DFT results

We ran r2SCAN+rVV10 on trigonal TiReSSe3 (#156) and found that its lowest optical phonon at the zone centre (negative if imaginary) is 29.87 cm⁻¹.

When trigonal AlB2P3 (#156) is calculated with PBEsol, the lowest optical phonon at the zone centre (negative if imaginary) is 107.6 cm⁻¹.

We ran PBEsol on hexagonal SrPd2In (#194) ([11-20] axis strained by +1%, remaining dimensions unchanged) and found that its lowest optical phonon at the zone centre (negative if imaginary) is 37.25 cm⁻¹.

We ran PBEsol on rhombohedral ordered ReSTe0.75Se0.25 (#160) (+1% (0001) biaxial strain, out-of-plane dimension fixed) and found that its lowest optical phonon at the zone centre (negative if imaginary) is 86.60 cm⁻¹.

When cubic TiAgAl2 (#225) is calculated with PBEsol, the lowest optical phonon at the zone centre (negative if imaginary) is 156.3 cm⁻¹.

When orthorhombic Sr2Y2CuAgSe6 (#38) is calculated with PBEsol, the lowest optical phonon at the zone centre (negative if imaginary) is 42.20 cm⁻¹, the mean electronic relative permittivity is 7.888 and the long-wavelength refractive index (mean over directions) is 2.808.

We ran HSE06 on wurtzite-stannite Cu2CdSiSe4 (+4.5% [100]/[001] shear strain) and found that its lowest optical phonon at the zone centre (negative if imaginary) is 43.30 cm⁻¹.

We ran PBEsol on trigonal MoCdInF6 (#149) and found that its lowest optical phonon at the zone centre (negative if imaginary) is 53.93 cm⁻¹.